Calculated properties

compound; space group; theory; remark; enthalpy of mixing ΔH_mix from the C2/m end members Li2SnI4 and Li2PbI4 [meV atom⁻¹]
Li4SnPbI8; P-1; HSEsol; doubtful: it includes the strain energy of another functional's geometry; 0.143